Simulation summary

We ran r²SCAN+rVV10 on a two-dimensional SnTe monolayer with the SnS-type lattice (at -2% strain along the zigzag axis with the other axis held, uniform polarization reversal at fixed lattice, s is the path length over all atoms) (remark: not checked against measurements) and found that its energy at s = 0.03 Å relative to the initial state is 0.9 meV per 4-atom cell, its energy at s = 0.08 Å relative to the initial state is 4.0 meV per 4-atom cell, its energy at s = 0.11 Å relative to the initial state is 7.0 meV per 4-atom cell, its energy at s = 0.15 Å relative to the initial state is 9.6 meV per 4-atom cell and its energy at s = 0.2 Å relative to the initial state is 10.9 meV per 4-atom cell.